Q: What does RPBE//rev-vdW-DF2 give for N2/Ru(0001) with 1.3 preadsorbed C6H5C2H5 per nm² (1.59 nm² cell, PhEt: ethylbenzene) (remark: the same calculation in rev-vdW-DF2 missed its lab check on clean surfaces)?
A: The adsorption energy E_ads (negative = bound) is -0.25 eV.

Q: What does RPBE-D3//r2SCAN+rVV10 give for NH2 on amorphous HfO2 with 6.7 OH/nm² (molecularly adsorbed at 0.84 per nm²) (remark: not checked against measurements; one small patch, and a learned potential made the glass; at best metastable, as a reacted form is lower in r2SCAN+rVV10)?
A: The adsorption energy (negative if bound) is -0.85 eV.

Q: What does HSE06-D3//r2SCAN+rVV10 give for acetone adsorbed on Si(100)-(2×1), with one Cl on each dimer atom (coverage 0.85 per nm², intact) (remark: not checked against measurements; at best metastable, as a reacted form is lower in r2SCAN+rVV10)?
A: The adsorption energy (negative if bound) is -0.27 eV.

Q: What does RPA@PBEsol//r2SCAN+rVV10 give for HF adsorbed on dried amorphous SiO2, with strained, exposed Si and 1.4 free OH per nm² (coverage 0.69 per nm², intact) (remark: not checked against measurements; one small patch, and a learned potential made the glass; the surface is metastable, as it has a lower form)?
A: The adsorption energy (negative if bound) is -0.57 eV.

Q: What does ωB97M-V//r2SCAN+rVV10 give for WCl6 on fluorinated alpha-Al2O3(0001) with 15.3 bridge-bonded F per nm² (molecularly adsorbed at 0.73 per nm²) (remark: not checked against measurements)?
A: The adsorption energy (negative if bound) is -0.41 eV.

Task: estimate the ωB97M-V//r2SCAN+rVV10 result for N2H4 adsorbed on amorphous InGaZnO4 with 6.9 OH per nm² (coverage 0.86 per nm², intact) (remark: not checked against measurements; one small patch, and a learned potential made the glass; the surface is metastable, as it has a lower form).
Answer: adsorption energy (negative if bound) -1.32 eV

Q: What does r2SCAN+rVV10 give for MoCl5 adsorbed on bare anatase TiO2(101) (coverage 0.86 per nm², intact) (remark: not checked against measurements)?
A: The adsorption energy (negative if bound) is -2.10 eV.

Q: What does optB88-vdW//rev-vdW-DF2 give for CH3Cl(ads) on Mo3Si(110) with Si termination (remark: the same calculation in rev-vdW-DF2 missed its lab check)?
A: The adsorption energy E_ads (negative = bound) is -0.55 eV and the energy of formation from CH4(g), HCl(g) and H2(g) is 0.28 eV.